InGaZnO4 in a low-density amorphous state at 5.24 g/cm³, Ga atom (bonded to 4 O at 1.84 to 1.88 Å), undefected host, quenched structure no. 8; r2SCAN with semicore states (remark: such values missed their lab check; a learned potential made the glass); C_Q(⁷¹Ga) 12.0 MHz
amorphous Ga-Zn oxide (Ga:Zn = 2:1), Ga atom (bonded to 4 O; 3.58 Å from the defect) at interstitial H (charge -1; as H on metal; nearest metals Ga at 1.7 Å, Ga at 1.8 Å, Ga at 3.2 Å, Ga at 3.3 Å and Ga at 3.6 Å); r²SCAN (remark: such values missed their lab check; a learned potential made the glass; usually not the lowest form at this charge; includes a lasting rearrangement of the glass; the sign means little, as η is near 1); C_Q(⁷¹Ga) 11.8 MHz; η_Q 0.92